DFT results

Q: What does PBE0-D3(BJ) on r2SCAN+rVV10 geometries give for the reaction Hf-N + HCl → Hf-Cl + H-N of one molecule with one Hf-N bond in amorphous Hf2Si2O5N2 (at one 2.06 Å bond picked for a low product, with the attacked Hf bonded to 5 O and 1 N, and the leaving N to 1 Si and 2 Hf at angles of 100° and 120° to the bond) (remark: a learned potential made the glass; the molecule falls apart with no barrier; the attacked bond doesn't fully break)?
A: The calculated zone-center band gap of the reacted supercell is 5.48 eV.

Q: What does PBE0-D3(BJ) on r2SCAN+rVV10 geometries give for the reaction Si-Si + HBr → Si-Br + H-Si of one molecule with one Si-Si bond in hydrogenated a-Si containing 10 atomic percent hydrogen (represented by H₁₂Si₁₀₈) (at one reaction site screened for a low transition-state energy, with a 2.33 Å bond, first shell of attacked Si: 4 Si, of leaving Si: 4 Si at 89°, 111° and 134° from that bond) (remark: a learned potential made the glass)?
A: The calculated gamma-point energy gap of the simulation cell before exposure to the molecule is 2.33 eV and the calculated Γ-point band gap of the supercell in the pre-reaction complex is 2.34 eV.

Task: estimate the PBE0-D3(BJ) on r2SCAN+rVV10 geometries result for the reaction Mg-O + HCl → Mg-Cl + H-O of one molecule with one Mg-O bond in MgSiO₃ glass (at one 1.88 Å Mg–O bond chosen for a low-energy product, with the attacked Mg bonded to 4 O and the leaving O bonded to 1 Si and 2 Mg at 118° and 119° to the bond) (remark: a learned potential made the glass; the molecule splits at another bond first; the attacked bond doesn't fully break).
Answer: calculated zone-center band gap of the reacted supercell 6.35 eV

Q: What does PBE0-D3(BJ) on r2SCAN+rVV10 geometries give for the reaction Si-O + NH3 → Si-NH2 + H-O of one molecule with one Si-O bond in amorphous Zn2SiO4 (at one 1.61 Å bond picked as typical, with the attacked Si bonded to 4 O, and the leaving O to 1 Si and 2 Zn at angles of 108° and 143° to the bond) (remark: a learned potential made the glass; the attacked bond doesn't fully break)?
A: The calculated Γ-point band gap of the cell at the transition state is 4.54 eV and the calculated zone-center band gap of the reacted supercell is 4.77 eV.

Task: estimate the PBE0-D3(BJ) on r2SCAN+rVV10 geometries result for the reaction B-O + H2S → B-SH + H-O of one molecule with one B-O bond in borophosphosilicate glass with three B and two P to 14 Si (modelled as Si28B6P4O75) (at one 1.36 Å bond picked as typical, with the attacked B bonded to 3 O, and the leaving O to 1 B and 1 Si at an angle of 137° to the bond) (remark: the glass is a bond-switching model; the attacked bond doesn't fully break).
Answer: calculated Γ-point band gap of the cell at the transition state 6.74 eV and calculated zone-center band gap of the reacted supercell 6.22 eV

Q: What does r2SCAN+rVV10 give for the reaction La-O + CH3OH → La-OCH3 + H-O of one molecule with one La-O bond in La₂O₃ glass (attack at the La of one LaO7 unit, on a typical 2.48 Å bond whose leaving O is shared by 4 La at 93°, 98° and 103° to it) (remark: a learned potential made the glass; the molecule falls apart with no barrier; the attacked bond doesn't fully break)?
A: The calculated zone-center band gap of the reacted supercell is 3.53 eV.

Task: estimate the PBE0-D3(BJ) on r2SCAN+rVV10 geometries result for the reaction In-O + HCl → In-Cl + H-O of one molecule with one In-O bond in amorphous In2O3 (at one 2.02 Å bond picked for a low product, with the attacked In bonded to 5 O, and the leaving O to 3 In at angles of 91° and 119° to the bond) (remark: a learned potential made the glass; the molecule falls apart with no barrier; the attacked bond doesn't fully break).
Answer: calculated zone-center band gap of the reacted supercell 2.97 eV

Task: estimate the PBE0-D3(BJ) on r2SCAN+rVV10 geometries result for the reaction Si-OH + HBr → Si-Br + H2O of one molecule with one Si-OH bond in amorphous SiO₂ network averaging 1/6 OH group per Si atom (model stoichiometry Si₃₆O₇₅H₆) (at a representative 1.61 Å Si–O bond, with the attacked Si coordinated by 4 O, and the leaving O by 1 H and 1 Si at 121° to that bond) (remark: the glass is a bond-switching model).
Answer: calculated gamma-point energy gap of the simulation cell before exposure to the molecule 8.32 eV, calculated Γ-point band gap of the supercell in the pre-reaction complex 7.41 eV and calculated zone-center band gap of the reacted supercell 7.27 eV

Q: What does PBE0-D3(BJ) on r2SCAN+rVV10 geometries give for the reaction Y-O + H2 → Y-H + H-O of one molecule with one Y-O bond in Y₂O₃ glass (attack at the Y of one YO5 unit, on a typical 2.49 Å bond whose leaving O is shared by 4 Y at 102°, 114° and 115° to it) (remark: a learned potential made the glass; the molecule falls apart with no barrier)?
A: The calculated zone-center band gap of the reacted supercell is 5.95 eV.

Q: What does PBE0-D3(BJ) on r2SCAN+rVV10 geometries give for the reaction Si-O + H2 → Si-H + H-O of one molecule with one Si-O bond in SiOₓ (amorphous, x = 1.75, cell formula Si₄₀O₇₀) (for a single 1.65 Å bond selected for its low transition-state energy, attacked Si coordinated by 3 O and 1 Si, leaving O by 2 Si, Si–O–Si angle 135°) (remark: the glass is a bond-switching model)?
A: The calculated gamma-point energy gap of the simulation cell before exposure to the molecule is 6.54 eV, the calculated Γ-point band gap of the supercell in the pre-reaction complex is 6.56 eV, the calculated Γ-point band gap of the cell at the transition state is 6.49 eV and the calculated zone-center band gap of the reacted supercell is 6.60 eV.

Q: What does PBE0-D3(BJ) on r2SCAN+rVV10 geometries give for the reaction Si-C + CH3OH → Si-OCH3 + H-C of one molecule with one Si-C bond in hydrogen-free a-SiOC containing 9 at.% carbon (Si₄₂C₁₀O₆₄ cell) (site: 1.97 Å Si–C bond selected for low product energy, Si coordinated by 3 O and 1 C, leaving C by 4 Si, angles to the bond 100°, 110° and 111°) (remark: the glass is a bond-switching model)?
A: The calculated gamma-point energy gap of the simulation cell before exposure to the molecule is 6.84 eV, the calculated Γ-point band gap of the supercell in the pre-reaction complex is 6.68 eV and the calculated zone-center band gap of the reacted supercell is 6.72 eV.

Task: estimate the PBE0-D3(BJ) on r2SCAN+rVV10 geometries result for the reaction B-N + H2S → B-SH + H-N of one molecule with one B-N bond in amorphous sp²-bonded BN (at one 1.42 Å bond picked as typical, with the attacked B bonded to 3 N, and the leaving N to 3 B at angles of 102° and 115° to the bond) (remark: the glass is a bond-switching model; the attacked bond doesn't fully break).
Answer: calculated Γ-point band gap of the cell at the transition state 3.93 eV and calculated zone-center band gap of the reacted supercell 3.76 eV

Q: What does PBE0-D3(BJ) on r2SCAN+rVV10 geometries give for the reaction Si-C + HCl → Si-Cl + H-C of one molecule with one Si-C bond in Si₄₀O₄₀N₁₈C₁₀H₁₄ model of amorphous SiOCN with 11 at.% hydrogen (single site chosen for a low-energy transition state: bond length 1.98 Å, Si under attack with 3 O and 1 C neighbors, departing C with 2 H and 2 Si neighbors and angles to the bond of 101°, 102° and 140°) (remark: the glass is a bond-switching model)?
A: The calculated gamma-point energy gap of the simulation cell before exposure to the molecule is 6.46 eV, the calculated Γ-point band gap of the supercell in the pre-reaction complex is 6.48 eV and the calculated zone-center band gap of the reacted supercell is 6.52 eV.

Q: What does PBE0-D3(BJ) on r2SCAN+rVV10 geometries give for the reaction W-O + HCl → W-Cl + H-O of one molecule with one W-O bond in WO₃ glass (single typical site: bond length 1.81 Å, W under attack with 4 O neighbors, departing O with 2 W neighbors and a bond angle of 124°) (remark: a learned potential made the glass; its cells are open ones, with large voids)?
A: The calculated gamma-point energy gap of the simulation cell before exposure to the molecule is 4.34 eV and the calculated Γ-point band gap of the supercell in the pre-reaction complex is 4.32 eV.

Q: What does r2SCAN+rVV10 give for the reaction Ge-S + H2S → Ge-SH + H-S of one molecule with one Ge-S bond in amorphous GeS2 (at one 2.42 Å bond picked for a low product, with the attacked Ge bonded to 2 S, and the leaving S to 2 Ge at an angle of 89° to the bond) (remark: a learned potential made the glass)?
A: The calculated gamma-point energy gap of the simulation cell before exposure to the molecule is 1.73 eV and the calculated Γ-point band gap of the supercell in the pre-reaction complex is 1.79 eV.

Q: What does PBE0-D3(BJ) on r2SCAN+rVV10 geometries give for the reaction Ge-Se + H2 → Ge-H + H-Se of one molecule with one Ge-Se bond in GeSe glass (for a single 2.48 Å bond selected for its low transition-state energy, attacked Ge coordinated by 2 Se and 2 Ge, leaving Se by 2 Ge, Ge–Se–Ge angle 86°) (remark: a learned potential made the glass)?
A: The calculated gamma-point energy gap of the simulation cell before exposure to the molecule is 1.92 eV, the calculated Γ-point band gap of the supercell in the pre-reaction complex is 1.94 eV, the calculated Γ-point band gap of the cell at the transition state is 2.02 eV and the calculated zone-center band gap of the reacted supercell is 1.90 eV.

Q: What does PBE0-D3(BJ) on r2SCAN+rVV10 geometries give for the reaction Al-O + NH3 → Al-NH2 + H-O of one molecule with one Al-O bond in LaAlO₃ glass (for cleavage of an individual 1.78 Å Al–O bond chosen for a low-lying transition state, target Al bearing 4 O, departing O shared by 2 Al and 2 La at 99°, 109° and 136° to that bond) (remark: a learned potential made the glass)?
A: The calculated gamma-point energy gap of the simulation cell before exposure to the molecule is 6.00 eV, the calculated Γ-point band gap of the supercell in the pre-reaction complex is 6.12 eV, the calculated Γ-point band gap of the cell at the transition state is 6.15 eV and the calculated zone-center band gap of the reacted supercell is 5.96 eV.

Task: estimate the PBE0-D3(BJ) on r2SCAN+rVV10 geometries result for the reaction P-O + H2S → P-SH + H-O of one molecule with one P-O bond in phosphorus-doped oxide (PSG) with 1 P per 8 Si (Si₃₂P₄O₇₄ cell) (at a representative 1.56 Å P–O bond, attacked P coordinated by 4 O, leaving O by 1 P and 1 Si, P–O–Si angle 153°) (remark: the glass is a bond-switching model).
Answer: calculated gamma-point energy gap of the simulation cell before exposure to the molecule 7.85 eV, calculated Γ-point band gap of the supercell in the pre-reaction complex 6.21 eV and calculated zone-center band gap of the reacted supercell 7.07 eV

Q: What does r2SCAN+rVV10 give for the reaction Si-Si + H2 → Si-H + H-Si of one molecule with one Si-Si bond in silicon-rich a-SiN:H ([H] = 13 at.%, cell composition Si₅₂N₅₆H₁₆) (for cleavage of one 2.26 Å bond chosen for its low TS energy, with attack on Si bound to 3 N and 1 Si, the leaving-group Si joined to 3 N and 1 Si at 96°, 109° and 122° to the cleaved bond) (remark: the glass is a bond-switching model)?
A: The calculated gamma-point energy gap of the simulation cell before exposure to the molecule is 2.51 eV, the calculated Γ-point band gap of the supercell in the pre-reaction complex is 2.51 eV and the calculated zone-center band gap of the reacted supercell is 2.51 eV.

Q: What does PBE0-D3(BJ) on r2SCAN+rVV10 geometries give for the reaction Ta-N + HCl → Ta-Cl + H-N of one molecule with one Ta-N bond in Ta₃N₅ glass (one bond chosen for a low-lying TS, d(Ta–N) = 1.89 Å, ∠Ta–N–Ta = 93° and 172° from this bond, 5 N on the attacked Ta, 3 Ta on the leaving N) (remark: a learned potential made the glass; the molecule splits at another bond first; the attacked bond doesn't fully break)?
A: The calculated zone-center band gap of the reacted supercell is 3.04 eV.

Task: estimate the PBE0-D3(BJ) on r2SCAN+rVV10 geometries result for the reaction Ge-O + HCl → Ge-Cl + H-O of one molecule with one Ge-O bond in GeO₂ glass (one site picked for a low-lying product, d(Ge–O) = 1.74 Å, ∠Ge–O–Ge = 136°, attacked Ge bound to 4 O, leaving O to 2 Ge) (remark: a learned potential made the glass).
Answer: calculated gamma-point energy gap of the simulation cell before exposure to the molecule 6.01 eV and calculated Γ-point band gap of the supercell in the pre-reaction complex 5.39 eV

Task: estimate the PBE0-D3(BJ) on r2SCAN+rVV10 geometries result for the reaction Ta-O + CH3OH → Ta-OCH3 + H-O of one molecule with one Ta-O bond in amorphous Ta2O5 (at one 1.84 Å bond picked as typical, with the attacked Ta bonded to 6 O, and the leaving O to 2 Ta at an angle of 145° to the bond) (remark: a learned potential made the glass; the attacked bond doesn't fully break).
Answer: calculated zone-center band gap of the reacted supercell 5.34 eV

Q: What does PBE0-D3(BJ) on r2SCAN+rVV10 geometries give for the reaction B-N + CH3OH → B-OCH3 + H-N of one molecule with one B-N bond in Si₂₈B₂₄N₅₄C₈H₁₀ model of amorphous SiBCN with 8 at.% hydrogen (representative site, bond length 1.43 Å, first shell of attacked B: 2 N + 1 C, first shell of leaving N: 2 B + 1 Si at 107° and 120° to the bond) (remark: the glass is a bond-switching model; this glass's gap and easiest reactions may be those of defects; the highest of 2 saddles; the H passes by way of another atom; the attacked bond doesn't fully break)?
A: The calculated Γ-point band gap of the cell at the transition state is 3.71 eV.

Q: What does PBE0-D3(BJ) on r2SCAN+rVV10 geometries give for the reaction Sn-O + H2 → Sn-H + H-O of one molecule with one Sn-O bond in SnO₂ glass (single typical site: bond length 2.03 Å, Sn under attack with 6 O neighbors, departing O with 3 Sn neighbors and angles to the bond of 107° and 127°) (remark: a learned potential made the glass)?
A: The calculated gamma-point energy gap of the simulation cell before exposure to the molecule is 3.02 eV and the calculated Γ-point band gap of the supercell in the pre-reaction complex is 3.13 eV.